Formula  Space group  Case  Functional  Remark  Result
conversion of In(OH)$_2$(OInF(OH)(H$_2$O))(H$_2$O) into InF$_2$(OH)(H$_2$O) and In(OH)$_3$(H$_2$O) by reaction with HF in water  -  solutes in molecular (undissociated) form, 1 M in pure water, implicit solvation only  DLPNO-CCSD(T)/CBS//B3LYP-D4 plus ωB97M-V/SMD solvation  checked against only a few measurements; the continuum hydrates HF too weakly  ΔG of reaction (25 °C) 1.0 kJ/mol
(Ga,Ta)-codoped HfO$_2$ in the non-polar Pbcn phase, with Ga on 12.5% and Ta on 12.5% of cation sites  -  σ = 0, single SQS configuration, Hf$_{24}$Ga$_4$Ta$_4$O$_{64}$  r²SCAN  not checked against measurements  relative energy with respect to the ferroelectric Pca2_1 phase -35.6 meV per formula unit
La-doped tetragonal (P42/nmc) Hf$_{0.5}$Zr$_{0.5}$O$_2$ with La on 6.25% of cation sites and compensating vacancies on 1.56% of O sites  -  lattice-matched to the polar phase's (111) plane under +2% biaxial strain, own minimum-energy orientation, cation disorder from a single Hf$_{15}$Zr$_{15}$La$_2$O$_{63}$ SQS  r²SCAN+rVV10  this method missed its lab check; the tetragonal cell is distorted, and is tetragonal only on average  ΔE relative to the polar Pca2_1 film 6.7 meV per formula unit
amorphous In-Ga-Zn oxide (In:Ga:Zn = 2:1:1)  -  O atom (bonded to 1 Ga and 2 Zn; 3.21 Å from the defect) at interstitial H (charge +1; as a hydroxyl; nearest metals Ga at 2.5 Å, Zn at 2.6 Å, In at 2.7 Å, Zn at 2.8 Å and In at 3.0 Å)  HSE06 on r²SCAN geometries  such values missed their lab check; a learned potential made the glass; includes a lasting rearrangement of the glass  nuclear quadrupole coupling constant C_Q of ¹⁷O 4.05 MHz
gas-phase dissociative ionization e⁻ + TaCl5(NMe3) → TaCl4(NMe3) + Cl⁺ + 2 e⁻  -  -  B2GP-PLYP-D3(BJ)//ωB97X-D3(BJ)  not checked against measurements  thermochemical threshold at 0 K 16.49 eV
α-GaN  -  As$_\text{N}$–V$_\text{Ga}$ pair, charge -2, spin 1/2, about Cs symmetry, nucleus: Ga with 3 N at 1.95 to 1.97 Å and 1 As at 2.36 Å, 2.36 Å from the atom with the most spin, mean of 2 alike  r²SCAN on HSE06 geometries  the isotropic part lacks core polarization; in a test radical the isotropic part was over 25% off the all-electron value  ⁶⁹Ga isotropic hyperfine coupling 77.0 MHz; axial hyperfine coupling constant b of ⁶⁹Ga (with A∥ = a + 2b) 11.4 MHz
Si(111), with one F on each top Si atom  -  etch step (*Si)3Si• + SF4(g) → (*Si)3SiF + SF3(g) (the dangling bond taking F from SF4), 1.15 nm² cell  transition-state theory on HSE06-D3(BJ)//r²SCAN+rVV10 with a CCSD(T) cluster correction  this method missed its lab check on barriers; semilocal DFT tends to lower or remove radicals' barriers  lg(r/s⁻¹) per free surface site at 25 °C, starting from the gas at a pressure of 1 Torr -1.0; lg(r/s⁻¹) per free surface site at 250 °C, starting from the gas at a pressure of 1 Torr 0.3; lg(r/s⁻¹) per free surface site at 600 °C, starting from the gas at a pressure of 1 Torr 1.2; log10 of the rate constant (s⁻¹) from the adsorbed state at 25 °C 6.2; log10 of the rate constant (s⁻¹) from the adsorbed state at 250 °C 9.0; log10 of the rate constant (s⁻¹) from the adsorbed state at 600 °C 10.6
bond scission in CH$_2$NH$_2$* to give CH$_2$* and NH$_2$* on a β-Mo$_2$N(001) slab terminated by Mo and N atoms  -  -  harmonic transition-state theory on rev-vdW-DF2  this method missed its lab check on barriers; the program warned about an electronic state  log10(k$_1$/s⁻¹), forward step, T = 200 °C 2.1; log10(k$_1$/s⁻¹), forward step, T = 300 °C 4.1; log10(k$_1$/s⁻¹), forward step, T = 400 °C 5.5; 300 °C reverse rate constant per site at unit coverages, log10(k/s⁻¹) -2.3
cubic CdNa$_2$Pb  F$\bar{4}$3m, #216  after r2SCAN structural relaxation  LAK + Boltzmann transport with a constant relaxation time  the same calculation in r2SCAN missed its lab check on Hall coefficients for a constant mean free path  ordinary low-field Hall coefficient R$_H$ at 295 K (negative for electrons) -60.3 ×10⁻¹⁰ m³/C
a-InGaZnO (In:Ga:Zn = 1:3:2)  -  O atom (bonded to 2 In and 1 Ga; 2.58 Å from the defect) at an O vacancy holding one H (charge -1; as H on metal; the missing O was bonded to 1 In and 2 Ga; nearest metals Ga at 1.8 Å, Ga at 2.0 Å, Ga at 2.8 Å, In at 3.0 Å and Zn at 3.3 Å)  HSE06 on r²SCAN geometries  such values missed their lab check; a learned potential made the glass; metals trap two of the electrons, and in HSE06 such forms are almost never as stable as charge +1; includes a lasting rearrangement of the glass  nuclear quadrupole coupling constant C_Q of ¹⁷O 6.13 MHz
a-InGaZnO (In:Ga:Zn = 10:1:1)  -  O atom (bonded to 3 In and 1 Zn at 1.98 to 2.32 Å), sample 3, generated by quenching, no defect introduced  HSE06 on r²SCAN geometries  such values missed their lab check; a learned potential made the glass  nuclear quadrupole coupling constant C_Q of ¹⁷O -2.98 MHz
NiCl2(10-14)  -  reaction Ni* + SMe2(g) → Ni(SMe2)* at a top Ni atom (originally bonded to 5 Cl), 1.44 nm² cell  rev-vdW-DF2//r²SCAN+rVV10  not checked against measurements  ligand uptake energy (negative = exothermic) -1.15 eV
pristine Ru(0001)  -  tricarbonyl(trimethylenemethane)ruthenium adsorbed on a full inhibitor layer of butylphosphonic acid (bound by BuPO3H2 → PC4H10O3* + ½ H2; 5.7 per nm²), less one molecule per cell,, 1.57 nm² supercell  r²SCAN+rVV10  the reference layer relaxed to a lower form  shortest distance from the molecule's C to an inhibitor's H 2.70 angstrom; precursor Ru height relative to the top of the undisturbed layer (highest heavy atom) 1.3 angstrom; sum of the Bader net atomic charges over the adsorbed molecule -0.01 e
a-InGaZnO (In:Ga:Zn = 1:3:6)  -  Zn atom (bonded to 4 O; 3.76 Å from the defect) at an O vacancy holding one H (charge +1; as H on metal; the missing O was bonded to 1 In, 1 Ga and 2 Zn; nearest metals Ga at 1.9 Å, Zn at 2.0 Å, Zn at 2.4 Å, In at 2.8 Å and Zn at 3.6 Å)  r²SCAN  such values missed their lab check; a learned potential made the glass  ⁶⁷Zn quadrupole coupling constant (C_Q) 18.0 MHz; EFG asymmetry parameter η 0.69
gas-phase reaction [V(NH2)4]2 → 2 V(NH2)4  -  -  r²SCAN-D4//PBE0-D3(BJ)  not checked against measurements; a ground state's spin is unsure  dissociation enthalpy at 298 K 75.8 kJ/mol
gaseous BCl3(NMe3)  -  name: trichloro(trimethylamine)boron  ωB97X-D3(BJ)  -  zero-point vibrational energy (ZPVE) 3.651 eV
gaseous AlH(NMe3)  -  name: hydrido(trimethylamine)aluminium  r²SCAN-D4//ωB97X-D3(BJ)  not checked against measurements; more diffuse functions might bind the anion more; the ion is at best metastable  negative-ion vertical detachment energy (ion made up of loosely held fragments) 0.49 eV
amorphous SiO$_2$ with 4.1 OH/nm²  -  reaction [C4H7O2]* + MoO2Cl2 → Cl* + [C4H7O2]MoO2Cl at a full inhibitor layer of butanoic acid (bound by nPrCOOH + OH* → C4H7O2* + H2O; 3.4 per nm²), less one molecule per cell,, supercell area 1.45 nm², p$_{gas}$ = 10 Pa  transition-state theory on r²SCAN+rVV10  not checked against measurements; from a constrained structure, not a true saddle; one patch of a glass that a learned potential made; the separated products may be too high; the slab has a lower form; with estimated vibrations  log10(r$_{net}$ / s⁻¹) per site at 250 °C, competing reactions neglected -8.5; log10(r$_{net}$ / s⁻¹) per site at 400 °C, competing reactions neglected -6.8; log10(r$_{net}$ / s⁻¹) per site at 550 °C, competing reactions neglected -5.7
periclase (MgO)  -  Li$_\text{i}$  DD-RSH-CAM  -  r$_{min}$(Li–O), charge state q = +1 1.78 angstrom
cubic AlCo  Pm$\bar{3}$m, #221  unsupported Ø 0.45 nm nanowire with [100] axial orientation, made, 4 atoms per unit cell, composition Al$_2$Co$_2$, T = 300 K, transport along the wire axis  r²SCAN on rescaled PBEsol geometries  not checked against measurements  ballistic conductance for a Fermi level shift of -0.2 eV 2.20 G₀; ballistic conductance for a Fermi level shift of -0.1 eV 2.47 G₀; ballistic conductance for a Fermi level shift of +0.1 eV 2.06 G₀; ballistic conductance for a Fermi level shift of +0.2 eV 2.02 G₀
InGaZnO4  P2/m  Sn on Ga's site next to interstitial F, Ga and Zn ordered in rows, charge +1, spin 1/2, about Cs symmetry, nucleus: O with 2 Ga at 1.81 to 2.01 Å, with the most spin  PBEsol on HSE06 geometries  -  isotropic ¹⁷O hyperfine constant A$_{iso}$ -21.7 MHz; anisotropic part b of the ¹⁷O hyperfine interaction (A∥ = a$_{iso}$ + 2b) -73.3 MHz; ¹⁷O NQCC -6.02 MHz; ∫(ρ↑ − ρ↓) dV over the atom's Voronoi cell 0.460 electrons
amorphous oxide of Ga and Zn in the atomic ratio 1:5  -  O atom (bonded to 4 Zn at 1.97 to 2.03 Å), sample 1, generated by quenching, no defect introduced  r²SCAN  such values missed their lab check; a learned potential made the glass  nuclear quadrupole coupling constant C_Q of ¹⁷O 3.87 MHz; EFG asymmetry parameter η 0.31
ZrO2  P42/nmc  Si on O's site, with the pure elements as reservoirs  HSE  not checked against measurements  formation energy (charge +4, Fermi level at VBM) -8.06 eV
gas-phase dissociative electron attachment e⁻ + HfCl3(NEt2) → HfCl2(NEt2) + Cl⁻  -  -  B2GP-PLYP-D3(BJ)//ωB97X-D3(BJ)  not checked against measurements  thermochemical threshold at 0 K 1.87 eV